Compound	Case	Method	Remark	¹⁷O quadrupolar coupling constant C_Q [MHz]
amorphous InGaZnO4	O atom (bonded to 3 In; 2.83 Å from the defect) at an O vacancy (charge 0; the missing O was bonded to 2 In and 1 Ga; nearest metals Ga at 1.7 Å, In at 1.9 Å, In at 2.7 Å, In at 3.5 Å and In at 3.6 Å)	LAK on r2SCAN geometries	such values missed their lab check; a learned potential made the glass	4.78